DFT results

According to GGA-PBEsol, Ge3O2Se4 [P1] (biaxially strained by -2.4% in the (010) plane) has an energy relative to the unstrained cell of 5.542 meV/atom and a mean in-plane stress, positive in tension of -1.629 GPa.
At the r²SCAN level, LiScNiSi [F-43m] (-1.2% biaxial strain in the (001) plane) shows an energy relative to the unstrained cell of 2.753 meV/atom and a mean in-plane stress, positive in tension of -2.856 GPa.